DFT results

Calculations on the (100) surface of Li2GeO3 (space group Cmc21) (ending in Li over O, from the bulk band edges) with HSE yield an electron affinity of 1.7 eV. With r2SCAN+U, we obtain for the (100) surface of K2NaMoF6 (space group #225) (terminated by half a layer of K2F2 over NaMoF4, from the bulk band edges) an electron affinity of 0.0 eV.